[r²SCAN+rVV10] Cs2TaBr5Cl [I4mm, #107]: NN Ta–Cl separation = 2.37 Å, NN Ta–Br separation = 2.54 Å, NN Cs–Br separation = 3.73 Å
[r²SCAN+rVV10] KYbAsS4 [P21/m]: NN As–S separation = 2.18 Å, NN Yb–S separation = 2.80 Å, NN K–S separation = 3.16 Å
[DFT-r2SCAN] YCu2Au4Al [R-3m, #166]: NN Au–Al separation = 2.59 Å, NN Cu–Au separation = 2.63 Å, NN Y–Au separation = 2.99 Å
[r²SCAN+rVV10] C4H12Cl4N2Pt [Cmce]: NN N–H separation = 1.03 Å, NN H–C separation = 1.09 Å, NN Pt–Cl separation = 2.31 Å
[DFT-r2SCAN] BiZn2SbO6 [R3, #146]: NN Zn–O separation = 1.91 Å, NN Sb–O separation = 2.00 Å, NN Bi–O separation = 2.23 Å
[DFT-r2SCAN] ZrTiPd6 [P4/mmm, #123]: Pd–Pd nearest-neighbor distance = 2.75 Å, NN Ti–Pd separation = 2.75 Å, NN Zr–Pd separation = 2.79 Å
[DFT-r2SCAN] Na3Tl(PO4)2 [C2/m, #12]: NN P–O separation = 1.51 Å, NN Na–O separation = 2.25 Å, NN Tl–O separation = 2.25 Å
[DFT-r2SCAN] V6WAl [Pm-3, #200]: V–V nearest-neighbor distance = 2.38 Å, NN V–W separation = 2.68 Å, NN V–Al separation = 2.69 Å